Within PET-MAD-S 1.6 (machine-learned potential), BaMgGa3 [I-4m2] is found to have a lowest optical phonon at the zone centre (negative if imaginary) of 76.51 cm⁻¹.